{"compound": "La2PdSiO6", "space_group": "P2_12_12_1", "method": "r2SCAN", "total magnetic moment per atom [μ_B/atom]": 0.0}
{"compound": "BaSbF5", "space_group": "Pbcm", "method": "HSE06", "theoretical band gap [eV]": 6.1}